First-principles data

Q: What does r2SCAN give for ordered CdTe₀.₇₅Se₀.₂₅ (space group No. 215)?
A: The computed min. direct gap is 1.014 eV.

Q: What does LDA give for Ge4 Sc1 Ta1 (space group No. 22) (+1.6% [100] uniaxial strain, lateral dimensions fixed)?
A: The electronic density of states near the Fermi level (within about 0.2 eV) is 0.360 states/eV per atom.

Q: What does PBEsol give for ordered CsCl₀.₆Br₀.₄ (space group No. 71)?
A: The ΔHf is -1.96 eV per atom.

Task: estimate the PBEsol result for ordered In₀.₂₅Ga₀.₇₅Sb (space group No. 156) (biaxial ε∥ = +1.5%, (0001) plane).
Answer: energy difference ΔE with respect to the unstrained lattice 4.324 meV per atom and mean biaxial stress (tension positive) 1.501 GPa